Computed values

non-polar orthorhombic (Pbcn) HfO2 with Mg on 3.12% of the cation sites, compensating vacancies on 1.56% of the O sites and uncompensated vacancies on 1.56% of the O sites, stress-free, one quasi-random Hf31MgO62 cell
functional: r²SCAN+rVV10
remark: not checked against measurements
energy relative to the polar Pca21 phase: 87.7 meV per formula unit

H$_2$O$_2$* → OOH* + H* on Mo(110) precovered with 2.9 (CH$_3$)$_3$CN/nm², slab cell with a surface area of 1.75 nm²
functional: r²SCAN+rVV10//rev-vdW-DF2
remark: the same calculation in rev-vdW-DF2 missed its lab check on clean surfaces' barriers; only an estimate, as no saddle converged; a reactant or product has no intact minimum; the clean surface's cell may differ in width; the clean surface's value is doubtful
energy of the transition state less that on the clean surface, both relative to the gas: -0.13 eV

Si₂Ge≡Ge• centre near the SiO$_2$/relaxed Si$_{0.5}$Ge$_{0.5}$(001) interface, 0.5 Å into the Si0.5Ge0.5 from interface 2, total charge 0, reaction: Ge• + HCl → Ge-Cl + H
functional: RPBE
remark: one path at one site in one model; a route with other bond changes is lower; the released atom ends up bonded, not free; not checked against measurements
energy of the transition state relative to the neutral dangling bond alone and HCl in the gas: 1.75 eV

interstitial oxygen near the interface between amorphous ZrO$_2$ and the underlying amorphous Al$_2$O$_3$, 4.3 Å from interface 1 on the a-ZrO$_2$ side, q = +2: 1 O + 2 Zr neighbours, q = -2: 3 Zr neighbours
functional: DFT (r2SCAN)
remark: one site in one model; its depth differs with its charge; the same calculation in HSE06 missed its lab check
transition level above valence band of amorphous ZrO2 (0/-2): 1.20 eV

alpha-quartz GeO2 (P3121), N on O's site next to interstitial H, in its lowest form at each charge
functional: DD-r²SCAN
remark: the supercell may bias an open shell's anisotropy; not checked against measurements
slope of the formation energy with tensile biaxial strain in the (001) plane (charge +1, Fermi level at the valence band top): 1 meV/%
slope of the formation energy with tensile strain under uniaxial stress along [100] (charge +1, Fermi level at the valence band top, minimum over orientations): -16 meV/%
slope of the formation energy with tensile strain under uniaxial stress along [100] (charge +1, Fermi level at the valence band top, maximum over orientations): 12 meV/%

clean Si(001)-(2×1) surface, band of the bend of SnH bonded to three Si (2 modes per cell) at the reacting site after the step AsH3(g) → AsH2* + H* (at the two atoms of one dimer (bare Si and bare Sn)), 2.4 nm² per periodic cell
functional: rev-vdW-DF2
remark: not checked against measurements; the product may have lower forms
infrared intensity (per cell, field normal to the surface): 0.3 km/mol

In$_2$O$_3$ (amorphous), In atom (bonded to 4 O; 3.60 Å from the defect) at an O vacancy (charge 0; the missing O was bonded to 4 In; nearest metals In at 1.9 Å, In at 2.0 Å, In at 2.4 Å, In at 2.5 Å and In at 3.6 Å)
functional: DFT (r2SCAN)
remark: not checked against measurements; a learned potential made the glass; it may ionize in a larger cell; with the core hole its sign may differ
initial-state In 1s binding-energy shift (relative to its element's mean in the defect-free film): 0.32 eV
initial-state In 1s binding-energy shift (relative to the same atom without the defect): -0.02 eV

In-Ga-Zn oxide (amorphous, 1:2:1 metal atomic ratio), In atom (with a share of the trapped electrons; neighbours O at 2.18, 2.20, 2.30 and 2.38 Å; nearest metal Ga at 2.70 Å; 1.98 Å from the defect) at an O vacancy (charge 0; the missing O was bonded to 1 In and 3 Ga; nearest metals Ga at 1.4 Å, In at 2.0 Å, Ga at 2.3 Å, Ga at 2.6 Å and Ga at 3.5 Å)
functional: DFT (r2SCAN)
remark: such values missed their lab check, which had only other elements; a learned potential made the glass
quadrupole coupling C_Q of ¹¹⁵In: -264 MHz
field-gradient asymmetry η: 0.88

4H-SiC, Cd-for-Si substitution, 4H polytype, charge +1, spin 3/2, on the hexagonal site of Si, about C3v symmetry, nucleus: C with 3 Si at 1.86 Å and 1 Cd at 2.18 Å, with the most spin, mean of 4 alike
functional: hybrid DFT (HSE06)
principal ¹³C hyperfine value (smallest in size): -1.92 MHz
principal ¹³C hyperfine value (middle in size): -2.18 MHz
principal ¹³C hyperfine value (largest in size): 38.3 MHz
core-polarization part of the isotropic ¹³C hyperfine coupling: -17.2 MHz

antipolar orthorhombic (Pbca) HfO2 with Lu on 6.25% of the cation sites and compensating vacancies on 1.56% of the O sites, clamped to the polar phase's (001) plane at 0% biaxial strain, in its own lowest orientation, one quasi-random Hf30Lu2O63 cell
functional: r²SCAN+rVV10
effective coordination number of Lu: 6.4
mean bond length of Lu: 2.217 Å
effective coordination number of Hf: 6.8
mean bond length of Hf: 2.135 Å
effective coordination number of O: 3.4
mean bond length of O: 2.137 Å

α-Al$_2$O$_3$, F–La defect pair (F$_{\mathrm{O}}$–La$_{\mathrm{Al}}$), charge -1, atom: Al with 1 F at 1.81 Å and 5 O at 1.86 to 2.04 Å, 1.8 Å from the defect
functional: PBEsol ΔSCF on r²SCAN geometries
remark: such values missed their lab check, which had only other elements
core-level Al 2p binding-energy shift (relative to the perfect crystal): -0.73 eV

Ge(100)-p(2×2) (clean, buckled dimers), C atom (bonded to H and 2 C; one of 2 alike) of intact adsorbed thiophene, coverage = 0.78/nm2
functional: r²SCAN on r²SCAN+rVV10 geometries
Bader charge of C (ground state): -0.05 e

c-BN, C–Mg defect pair (C$_{\mathrm{B}}$–Mg$_{\mathrm{B}}$), charge state -1, total spin 1/2, approximate point group C1
functional: hybrid DFT (HSE06)
remark: this charge is never the stable one
net spin on all the B atoms: 0.17 electrons
net spin on all the C atoms: 0.56 electrons
net spin on all the Mg atoms: 0.01 electrons
net spin on all the N atoms: 0.26 electrons

TiCl$_4$/SiH$_3$Cl thermal ALD of TiSi$_2$ on Si/Ti-terminated C54-TiSi$_2$(131) (a < b < c axes), doses: 10 Pa for 2 s then 100 Pa for 10 s, with 5 s purges
functional: a mean-field microkinetic model on RPBE//rev-vdW-DF2 (worse than guessing on published processes)
remark: this model missed its lab check; some by-products' volatility is assumed; saturation is unsure, as dense layers rebuild the surface
lowest temperature of the ALD window (scanned from 50 to 400 °C): 350 °C
highest temperature of the ALD window (scanned from 50 to 400 °C): 375 °C

amorphous In-Ga-O with In:Ga = 1:1, O atom (bonded to 2 In and 1 Ga; 3.18 Å from the defect) at an O vacancy (charge +2; the missing O was bonded to 1 In and 2 Ga; nearest metals Ga at 1.8 Å, Ga at 2.3 Å, In at 2.5 Å, In at 3.1 Å and In at 3.4 Å)
functional: DFT (r2SCAN)
remark: such values missed their lab check; a learned potential made the glass; the sign means little, as η is near 1
quadrupole coupling C_Q of ¹⁷O: -4.52 MHz
field-gradient asymmetry η: 0.90

In-Ga-Zn oxide (amorphous, 3:1:1 metal atomic ratio), In atom (bonded to 5 O; 3.22 Å from the defect) at an O vacancy with one H 3.6 Å away (charge -1; as H on metal; the missing O was bonded to 2 In and 1 Zn; the metals nearest to the vacant site are In at 1.6 Å, In at 2.1 Å, In at 2.2 Å, Zn at 2.6 Å and Zn at 3.1 Å)
functional: LAK on r²SCAN geometries
remark: such values missed their lab check, which had only other elements; a learned potential made the glass; it may ionize in a larger cell; metals trap two of the electrons, and in HSE06 such forms are almost never as stable as charge +1
quadrupole coupling C_Q of ¹¹⁵In: -315 MHz

the first intermediate in the aqueous cleavage of the Ge-Ge bond of Ge(OGeH3)3-GeH3 (a cluster model of germanium under its native oxide) by HF2⁻, 3 further explicit waters, etchant at 1 mol/L, associative path; at this point: adduct
functional: B3LYP-D4/C-PCM
Ge-Ge distance (bond to the leaving group): 2.430 Å
Ge-F distance (new bond): 1.991 Å
angle between the new bond and the bond to the leaving group: 92 degrees

solid Pt(C12H27O4Si)(cod)(Me) (C12H27O4Si has SMILES CC(C)(C)O[Si]([O-])(OC(C)(C)C)OC(C)(C)C), molecular crystal, space group P21/c, Z = 4 in the primitive cell
functional: rev-vdW-DF2
mean Pt-O bond length: 2.007 Å
mean Pt-C bond length: 2.173 Å
shortest intermolecular C-H contact: 2.68 Å
shortest intermolecular H-H contact: 2.21 Å
shortest intermolecular C-C contact: 3.47 Å
shortest intermolecular Pt-C contact: 3.79 Å

rearranged form of fluorinated β-Ga2O3(010), with terminal F and bridging F, recoil ejection of F from the surface, F atom 0.31 Å below the topmost atom, with 2 F-Ga bonds to the surface, 6.866 eV recoil along the outward surface normal, 1.37 nm² cell, 0 K, single trajectory
functional: r²SCAN molecular dynamics
magnetic moment within the F's atomic spheres (at 6.65 fs): 0.00 μB
magnetic moment within the F's atomic spheres (at 14.44 fs): 0.00 μB
magnetic moment within the F's atomic spheres (at 22.54 fs): 0.00 μB
magnetic moment within the F's atomic spheres (at 35.24 fs): 0.47 μB
magnetic moment within the F's atomic spheres (at 51.75 fs): 0.62 μB
magnetic moment within the F's atomic spheres (at 69.75 fs): 0.69 μB

Y-doped wurtzite Al$_{0.67}$Sc$_{0.33}$N with Y on 16.7% of cation sites, film orientation (0001), biaxial strain -3%, one Al$_{24}$Sc$_{16}$Y$_8$N$_{48}$ SQS, switching path: uniform, via layered hexagonal
functional: DFT (PBEsol)
remark: the same calculation in r2SCAN+rVV10 missed its lab check; real films switch at far lower fields
intrinsic coercive field from the path's steepest slope (forward): 42.4 MV/cm
intrinsic coercive field from the path's steepest slope (backward): 42.3 MV/cm

reaction Al(N(CH3)2)(EtCp)* → Al(EtCp)* + N(CH3)2* on Al-terminated NiAl(100)
functional: r²SCAN+rVV10//rev-vdW-DF2
remark: this method puts whole depositions too far uphill; an adsorbate's ring lies on the surface, and has nearly left its metal
reaction energy (each species adsorbed separately): 0.26 eV

Al$_{0.75}$Sc$_{0.25}$N with dual cation substitution by Mg (4.17%) and Zr (4.17%) in the layered-hexagonal (h-BN-type) phase, layers held planar, zero pressure, one Al$_{32}$Sc$_{12}$Zr$_2$Mg$_2$N$_{48}$ SQS
functional: DFT (r2SCAN)
remark: not checked against measurements
energy relative to the wurtzite phase: 93.3 meV per formula unit

gaseous SbH2(OtBu), name: (tert-butoxo)dihydridoantimony
functional: B2GP-PLYP-D3(BJ)//ωB97X-D3(BJ)
remark: not checked against measurements
vertical ionization energy: 9.32 eV
adiabatic electron affinity: 0.02 eV
anion vertical detachment energy: 1.50 eV

(NH$_2$ + H)/AlN(10$\bar{1}$0) (one Al-NH$_2$ bond per top Al, one N-H bond per top N), C atom (bonded to 3 H and Al; C-Al 1.97 Å) of intact adsorbed AlMe2Cl, coverage = 1.08/nm2
functional: HSE06 ΔSCF on r²SCAN+rVV10 geometries
remark: its lab check passed, but had no case like this
core-level C 1s binding energy (from the vacuum level of the adsorbate-free surface, calibrated to one measured line): 287.62 eV